Computed values

crystal & space group & case & method & remark & result \\
\hline
added helium atom in amorphous Ti$_{37}$Al$_{27}$C$_{36}$ & - & average over simulation cells, zero-point energy not included & r2SCAN & not checked against measurements; a site's energy may be too low, if the glass itself settled; a cell of the glass isn't fully settled; a most stable site has a host atom moved to another place, and a lower one may have been missed; a learned potential made the glass & lowest solution energy per atom vs. He gas 1.40 eV \\
pristine (110) facet of GaAs & - & recoil ejection of As from the surface, As recoil of 10.06 eV, one trajectory, polar 50° from the outward normal, azimuth random among open directions, As outermost with 3 bonds to surface Ga atoms, 1.35 nm² cell, 0 K & r2SCAN molecular dynamics & - & instantaneous restoring force experienced by As at time 139.68 fs 0.65 eV/Å; instantaneous restoring force experienced by As at time 175.7 fs 0.30 eV/Å \\
CH3OH adsorbed on Mo(321) precovered with 6.3 Br per nm² & - & 1.11 nm² cell & RPBE//rev-vdW-DF2 & the same calculation in rev-vdW-DF2 missed its lab check on clean surfaces & E$_{ad}$ (negative = bound) 0.07 eV; adsorption energy penalty vs. the clean surface (positive = weaker binding) 0.52 eV \\
4H-carborundum & - & Si antisite on the C site next to a Mg atom occupying a Si lattice site (Si$_\text{C}$–Mg$_\text{Si}$), on the quasi-cubic site of C and the quasi-cubic site of Si, net spin 0 μB at charge 0 and 1 μB at charge -1 & r2SCAN & such values missed their lab check & spectral width of the emission at T = 0 K (e⁻ capture, initial q = 0) 0.34 eV; spectral width of the emission at T = 0 K (h⁺ capture, initial q = -1) 0.32 eV \\
ZrO2/SiO2 on Si(001) & - & Si atom (bonded to 3 Si at 2.39 to 2.44 Å; 0.0 Å from the defect's centre; 0.2 Å into the Si from the Si/SiO2 interface at the channel's upper face) at a Si dangling bond (backed by three Si) (charge -1; 0.2 Å into the Si from the Si/SiO2 interface at the channel's upper face) in a stack & PBEsol ΔSCF on HSE06 geometries & atoms' shifts narrowly missed their lab check; one small model of the interface; the frozen core made Si's shifts 12% too large in test molecules & ΔBE(Si 2p) vs. the interior mean of defect-free Si -1.04 eV; initial-state (IS) core-level shift ΔE$_{IS}$ of Si 2p, with the mean binding energy inside the defect-free silicon taken as zero -1.00 eV; core-hole relaxation contribution to the Si 2p photoelectron binding-energy shift, with zero at the mean line inside the defect-free silicon -0.04 eV \\
gas-phase protonolysis TS for Ti(OH)I$_3$ + H$_2$O → Ti(OH)$_2$I$_2$ + HI & - & on the singlet surface & ωB97X-D3(BJ) & - & distance between the Ti and I atoms of the bond being broken 3.30 Å; Mayer bond order of the scissile titanium–iodine bond 0.30; distance between the H and O atoms of the bond being broken 1.30 Å; Mayer bond order of the scissile hydrogen–oxygen bond 0.29; d(Ti–O) of the forming bond 1.89 Å; Ti–O Mayer bond order (forming bond) 0.77 \\
GaN (P63mc) at a doping level of 2.7×10²¹ cm⁻³ (6.25% substitution of N by P) & - & ordered array of charge-neutral dopants, undoped r2SCAN cell parameters, dopant point group 3m & r2SCAN & not checked against measurements & mean radius R$_1$ of the first coordination shell of P 2.157 Å; minimum nearest-neighbor bond length d$_{min}$ of P 2.147 Å; longest P nearest-neighbor bond length 2.187 Å; P off-center displacement 0.07 Å; average bond length of the replaced host atom before doping 1.948 Å \\
alpha-quartz GeO2 & P3121 & P on Ge's site, net spin 1 μB at charge 0 and 0 μB at charge -1 & DD-r2SCAN & one charge is never the lowest (negative U); such barriers missed their lab check, and real ones can be far lower & E$_b$,n (classical, CC diagram, q = 0 before capture) 0.12 eV; Marcus electron-capture barrier, q = 0 0.11 eV \\
cubic diamond (carbon) & - & interstitial C next to an Al substitutional (C$_\text{i}$–Al$_\text{C}$), charge -2, spin 1/2, about Cs symmetry, nucleus: C with 4 C at 1.44 to 1.58 Å, 2.22 Å from the atom with the most spin, mean of 2 alike & PBEsol on HSE06 geometries & - & isotropic HFCC for ¹³C 68.1 MHz; axial component b of the carbon-13 hyperfine tensor (A∥ = a + 2b) 5.10 MHz; site spin magnetisation (Voronoi-cell integration) 0.040 electrons \\
clean Ta(110) & - & C atom (in C3H9Si; bonded to 3 H and Si) of reacted SiMe3Cl (split into C3H9Si (on Ta) and Cl (on Ta)), adsorbed at a surface density of 0.81 × 10¹⁴ per cm² & RPBE ΔSCF on r2SCAN+rVV10 geometries & not checked against measurements; other products may be lower & BE(C 1s) + Φ(adsorbate-free surface) − BE(C 1s, C bonded to 3 H and Si in SiMe3Cl gas) -1.57 eV \\
Mg at the Rh(111)/TaN(0001) coincidence interface with Ta-terminated WC-type TaN & - & area per solute 1.00 nm², supercell with 16:13 surface cells, rotation angle 13.9°, in-plane strains in TaN of 1.5% and 1.5% & RPBE & the same calculation in r2SCAN missed its lab check; an idealized interface, with no sites tried inside the TaN; the conductor would break within itself first & ΔW$_{sep}$ per solute atom (Rice-Wang), solute on the Rh fracture surface, negative for embrittlement -0.49 eV \\
MoO$_2$Br$_2$ adsorbed on a silicon-terminated Mo$_3$Si(110) slab precovered with 16.3 oxygen atoms per nm² & - & lateral cell area: 1.35 nm² & rev-vdW-DF2 & this method missed its lab check on clean surfaces; the surface itself rearranges; the layer rearranges into a lower form than its reference; it may split as it lands; the layer has a lower arrangement that the search missed; the search may have missed a lower arrangement of the layer; may include a further rebuilding of the surface & E$_{ad}$ (negative = bound) -2.62 eV \\
CH$_3$CH$_2$I(ads) → CH$_2$CH$_2$I(ads) + H(ads) on Ir(111) at a CO precoverage of 7.8 nm⁻² & - & lateral cell area: 1.03 nm² & rev-vdW-DF2 & this method missed its lab check on clean surfaces' barriers; the layer rearranges into a higher form than its reference, and a lower one may exist; the barrier may be too high, as the path starts above the reactants' lowest state & activation energy (E$_a$) relative to the adsorbed reactant state 1.67 eV; reverse activation barrier from the separately adsorbed products 1.05 eV \\
amorphous In-Zn-O with In:Zn = 1:2 & - & Zn atom (bonded to 4 O; 3.44 Å from the defect) at an O vacancy with one H 2.9 Å away (charge -1; as H on metal; the missing O was bonded to 4 Zn; the metals nearest to the vacant site are Zn at 1.5 Å, Zn at 1.6 Å, Zn at 1.8 Å, Zn at 2.3 Å and Zn at 3.2 Å) & LAK on r2SCAN geometries & such values missed their lab check; a learned potential made the glass; it may ionize in a larger cell; metals trap two of the electrons, and in HSE06 such forms are almost never as stable as charge +1 & ⁶⁷Zn NQCC (C_Q) -6.4 MHz \\
F-43m AlSb containing 2.7×10²⁰ cm⁻³ of Sn_Al defects (1.56% of Al sites) & - & periodically repeated neutral impurity, at the pure host's r2SCAN+rVV10 lattice constants, SOC not included & TASK on r2SCAN geometries & not checked against measurements & computed mean height above the valence band edge of the majority-spin impurity band in the forbidden gap 1.64 eV; computed E$_{bottom}$(in-gap impurity band, majority spin) − E$_V$ 1.37 eV; computed top of the majority-spin in-gap impurity band relative to the VBM 1.71 eV; proportion of majority-spin in-gap impurity band states occupied by electrons 93 %; projection of the spin-up (majority) in-gap impurity band onto the Sn atom 21 %; in-gap IB weight on the NN atoms of Sn (majority spin, ↑) 54 % \\
bare β-Ga2O3(010) & - & F atom (bonded to Mo; F-Mo 1.81 Å; one of 2 alike) of intact adsorbed MoF6, coverage 0.73 per nm² & PBEsol ΔSCF on r2SCAN+rVV10 geometries & not checked against measurements; the surface is metastable, as it has a lower form; partly dissociated, with a bond stretched by over 18%; at best metastable, as a reacted form is lower; a bond of the surface opens; less sure, as electrons probably drifted into a level that the hole pulls down & ΔBE(F 1s) vs. F bonded to Mo in MoF$_6$(g) -2.19 eV \\